DFT results

r2SCAN+D3(BJ)-ATM predicts that BeK₃P₂Rb in R3m has a static dielectric constant of 8.

PBEsol gives Mg2CuGaSe4 in I-42m (+2.4% uniaxial strain along [110]) (remark: doubtful) a static dielectric constant of 10.

PBEsol gives CsF₆KZr in P312 a static dielectric constant of 6.

r²SCAN gives Rb3NaI4 in Cmmm a static dielectric constant of 7.

PBEsol predicts that Mg₃Se₂Te₃Zn₂ in R3m (remark: doubtful) has a static dielectric constant of 9.

r2SCAN+D3(BJ) gives AgAsO₄Zn in Cmcm a static dielectric constant of 22.

PBEsol gives Tl2ZrF6 in P-3m1 (at 2.5 GPa) a static dielectric constant of 22.

PBEsol gives Br₆In₂NaY in R3 (under +1.8% shear between [0001] and [11-20]) a static dielectric constant of 12.

PBEsol predicts that rhombohedral perovskite AlBiO₃ has a static dielectric constant of 54. Measurements on it find a static permittivity of 94.2 (rhombohedral, ceramic, 298 K).

PBEsol gives BaGeP₂ in I-42d (remark: doubtful) a static dielectric constant of 19.

PBEsol gives Al₂GeS in I-42d a static dielectric constant of 14.

PBEsol predicts that FrHgLiTe₂ in I-4m2 (remark: doubtful) has a static dielectric constant of 14.

PBEsol gives NaS in Cmce a static dielectric constant of 10.

r²SCAN predicts that Ca₃O₈Ta₂ in R-3m has a static dielectric constant of 37.

r²SCAN gives NaLiIn2Se4 in I-4 a static dielectric constant of 8.

r²SCAN predicts that HgNa₂S₃SeSi in Cm has a static dielectric constant of 11.

r²SCAN predicts that sodium yttrium oxide (NaYO₂) in P6₃/mmc has a static dielectric constant of 14.

r²SCAN gives zinc metasilicate (ZnSiO₃) in R3c a static dielectric constant of 24.

PBEsol gives B₃NP₂ in Imm2 (remark: doubtful) a static dielectric constant of 10.

r2SCAN+D3(BJ) gives Al3InPAsSb2 in Amm2 (remark: doubtful) a static dielectric constant of 12.

r²SCAN predicts that Mg₂S₃SeZn₂ in P3m1 ([11-20] axis strained by +2%, remaining dimensions unchanged) has a static dielectric constant of 8.

PBEsol predicts that AtBa₂KO₆ in R-3 has a static dielectric constant of 14.

r2SCAN+D3(BJ) gives cadmium titanate (CdTiO₃) in R3c a static dielectric constant of 40. Experimentally, CdTiO3 (phase not stated) has a static permittivity of 200 (293 K).

PBEsol gives CaMgO₆Sn₂ in Imm2 a static dielectric constant of 38.

r²SCAN gives AgAlS2 in P-4m2 (at 1.5 GPa) a static dielectric constant of 7.

PBEsol predicts that ordered AlP₀.₅As₀.₅ in P3m1 (+3% [0001] uniaxial strain) has a static dielectric constant of 11.

r²SCAN predicts that GaInLi₂Se₄ in I-4 (3 GPa) has a static dielectric constant of 8.

r²SCAN gives RbAg2YCl6 in R-3 a static dielectric constant of 6.

r²SCAN predicts that BeHg₂MgS₆Zn₂ in Cm has a static dielectric constant of 11.

PBEsol gives BeSeTe₄Zn₄ in Imm2 (+1% (100) biaxial strain) (remark: doubtful) a static dielectric constant of 11.

PBEsol predicts that Cl₆KRb₂Tl in R-3 has a static dielectric constant of 7.

PBEsol gives CdGa₂O₆Si in R3 a static dielectric constant of 15.